First-principles data

## isolated slab with 4 metal-atom layers built from bulk ferroelectric Pca21 ZrO₂ in the (100) orientation, polar axis c, with 2 H2O taken up on each face per 26 Å² cell
LDA on r2SCAN+rVV10 geometries results
remark: the same calculation in r2SCAN+rVV10 missed its lab check
specific surface energy (mean of both faces, relative to the crystal and free H2O at 0 K): -0.47 J m⁻²
ΔE per adsorbed H₂O with respect to the clean film (negative when adsorption is favored): -2.015 eV

## isolated slab with 5 metal-atom layers built from bulk ferroelectric Pca21 Hf₀.₅Zr₀.₅O₂ in the (111) orientation, polar axis c, Hf and Zr in alternate planes, with 4 H2O taken up on each face and 1 × (H⁺ taken off on the positive face and H⁺ added on the negative face) per 45 Å² cell
one-shot HSE06 on r2SCAN+rVV10 orbitals and geometries results
remark: not checked against measurements
specific surface energy (mean of both faces, relative to the crystal and free H2O at 0 K): -0.17 J m⁻²
ΔE vs. bulk m-phase (P21/c) and free H₂O at 0 K: 19.1 meV per cation
polymorph energy of the bulk from which the slab was cut, measured from the monoclinic (P21/c) bulk: 66.1 meV per cation
change in total energy per cell when the adsorbate-free film takes up H₂O (negative if stabilizing): -8.279 eV

## substrate-free HfO₂ film 6 cation layers thick, cut parallel to the (100) plane of the antipolar Pbca crystal, indexed on a 10.0 × 5.2 × 5.0 Å cell, at -3% biaxial strain, bare
one-shot HSE06 on r2SCAN+rVV10 orbitals and geometries results
remark: not checked against measurements; it may have no barrier to the lower form; only metastable
specific surface energy (mean of both faces, relative to the equally strained crystal): 1.95 J m⁻²
E − E_bulk(monoclinic P21/c, unstrained): 647.8 meV per cation